Calculated properties

crystal & space group & case & theory & ΔH$_f$ [eV atom⁻¹] & experimental value \\
\hline
sodium tetratitanate (Na$_2$Ti$_4$O$_9$) & C2/m & - & DFT-PBEsol & -2.88 & - \\
ThN2 & C2/m & - & DFT-r2SCAN & -1.39 & - \\
Ca7RuO7 & P4/nmm & - & DFT-r2SCAN & -2.90 & - \\
HgZnBeTe$_3$ & Imm2 & - & r²SCAN+rVV10 & -0.35 & - \\
Tl4AlBr3Cl4 & P63 & - & r²SCAN+rVV10 & -1.30 & - \\
TiB3O6 & Pnma & - & DFT-r2SCAN & -2.68 & - \\
KAl$_7$Si$_2$F$_{30}$ & R-3 & - & DFT-r2SCAN & -3.70 & - \\
Ca4Zn2As2Te3 & P-3m1 & - & DFT-HSE06 & -1.33 & - \\
bismuth antimonate (BiSbO$_4$) & Pnna & - & DFT-r2SCAN & -1.51 & - \\
ZrGeTe & P4/nmm & no spin & r²SCAN+rVV10 & -0.92 & - \\
TaPt & Pmma & - & DFT-PBEsol & -0.65 & - \\
dizirconium carbide (Zr$_2$C) & P-3m1 & - & r²SCAN+rVV10 & -0.68 & - \\
Bi6Cu5O12 & P-1 & - & r²SCAN+U+rVV10 & -1.08 & - \\
SrNd2Os3Si9 & Fmm2 & - & DFT-r2SCAN & -0.56 & - \\
MnCoSi$_2$ & P2$_1$ & - & DFT-r2SCAN & -0.36 & - \\
Ni$_3$Ga$_3$Al & I4$_1$/acd & - & DFT-r2SCAN & -0.47 & - \\
PbO & Pcca & - & r²SCAN+rVV10 & -1.24 & PbO (β (yellow)): formation enthalpy -51.94 kcal/mol (298 K) \\
Co2PdTa4Se12 & C2/m & - & r²SCAN+rVV10 & -0.77 & - \\
Cs$_2$Ca$_2$HfTa$_2$O$_{10}$ & P2$_1$/c & - & DFT-r2SCAN & -3.15 & - \\
CA2 (CaAl$_4$O$_7$) & C2/c & - & DFT-r2SCAN & -3.32 & formation enthalpy -3.454 eV/atom (grossite, 298 K) \\
K$_2$BaGaTaN$_4$ & Pnna & - & DFT-PBEsol & -0.64 & - \\
Be$_4$BCl$_3$F$_8$ & Amm2 & - & DFT-r2SCAN & -2.88 & - \\
Ta$_4$CN$_3$ & P6$_3$/mmc & - & DFT-r2SCAN & -1.11 & - \\
RbKAgSeCl & Cmc2$_1$ & - & r²SCAN+rVV10 & -1.35 & - \\